Computed values

| crystal | symmetry | system | theory | remark | result |
|---|---|---|---|---|---|
| β-Si3N4 | - | H-H pair (H_{i}–H_{i}), net charge -1, electron spin 1/2, roughly Cs local symmetry | r²SCAN on HSE06 geometries | this charge is never the stable one | net spin on all the H atoms 0.00 electrons; net spin on all the N atoms 0.36 electrons; net spin on all the Si atoms 0.64 electrons |
| α-quartz SiO2 | P3221 | H-H pair (H_{i}–H_{i}), -1 charge state, S = 1/2, symmetry close to C2 | HSE06 | this charge is never the stable one | net spin on all the H atoms 0.80 electrons; net spin on all the O atoms 0.14 electrons; net spin on all the Si atoms 0.06 electrons |
| Si2N2O | Cmc21 | vacancy of N next to interstitial H, charge -1, spin 1/2, about C1 symmetry | DD-PBE0 on HSE06 geometries | this charge is never the stable one | net spin on all the H atoms 0.13 electrons; net spin on all the N atoms 0.19 electrons; net spin on all the O atoms 0.05 electrons; net spin on all the Si atoms 0.62 electrons |
| monoclinic HfO2 | P21/c | H-N pair (H_{i}–N_{i}), -1 charge state, S = 1/2, symmetry close to C1 | HSE06 | this charge is never the stable one | net spin on all the H atoms 0.02 electrons; net spin on all the Hf atoms 0.02 electrons; net spin on all the N atoms 0.55 electrons; net spin on all the O atoms 0.40 electrons |